Simulation summary

crystal	symmetry	case	functional	result
SrPdAg$_4$	P-6m2	-	DFT-PBEsol	lowest zone-center optical phonon frequency (negative if imaginary) 57.88 cm-1; phonon-limited in-plane resistivity ρ$_{ab}$ at 300 K 7.247 μΩ·cm; c-axis electron-phonon resistivity at 300 K 5.705 μΩ·cm; λ$_{ep}$ 0.169; conduction-electron mean free path at 300 K 24.39 nm
Hg2Br3I	Cm	at 1 GPa	r2SCAN+D3(BJ)	lowest zone-center optical phonon frequency (negative if imaginary) 16.45 cm-1
ZnGa$_3$Ge$_4$	Imm2	-	DFT-PBEsol	lowest zone-center optical phonon frequency (negative if imaginary) -35.78 cm-1
HgMn$_3$S$_2$Te$_2$	R3m	on the lattice of HgZn3S2Te2	PET-OMat-S (machine-learned potential)	lowest zone-center optical phonon frequency (negative if imaginary) 17.61 cm-1
Zn$_5$Tl$_2$S$_8$	I-4m2	-	DFT-r2SCAN	lowest zone-center optical phonon frequency (negative if imaginary) 39.42 cm-1; average lattice thermal conductivity at 300 K 5.381 W m-1 K-1; lattice thermal conductivity κ$_⊥$ (normal to c) at 300 K 5.158 W m-1 K-1; lattice contribution to the c-axis thermal conductivity at 300 K 5.828 W m-1 K-1; average κ$_L$ at 300 K (isotopically pure) 5.463 W m-1 K-1
TaIr$_3$	P6$_3$/mmc	-	DFT-PBEsol	lowest zone-center optical phonon frequency (negative if imaginary) 111.4 cm-1
Ga$_2$Al$_5$As$_2$Sb$_5$	R3m	+1.2% uniaxial strain along [0001]	DFT-r2SCAN	lowest zone-center optical phonon frequency (negative if imaginary) 31.08 cm-1
AuBiAs	P3m1	-	SevenNet-l3i5 (machine-learned potential)	lowest zone-center optical phonon frequency (negative if imaginary) 32.09 cm-1
AlMoPt6	P4/mmm	-	DFT-PBEsol	lowest zone-center optical phonon frequency (negative if imaginary) 86.65 cm-1; phonon-limited in-plane resistivity ρ$_{ab}$ at 300 K 27.95 μΩ·cm; c-axis electron-phonon resistivity at 300 K 95.40 μΩ·cm; λ$_{ep}$ 0.454; conduction-electron mean free path at 300 K 3.753 nm
Mg$_2$Hg$_4$Se$_5$S	Cm	-	DFT-HSE06	lowest zone-center optical phonon frequency (negative if imaginary) 26.52 cm-1
MgPbCdCuTe$_4$	P2/m	-	DFT-PBEsol	lowest zone-center optical phonon frequency (negative if imaginary) -55.42 cm-1
CsKAg$_2$ZrS$_4$	P2	-1.2% biaxial strain in the (010) plane	DFT-PBEsol	lowest zone-center optical phonon frequency (negative if imaginary) 30.18 cm-1; average electronic part of the relative permittivity 5.011; directionally averaged long-wavelength refractive index 2.239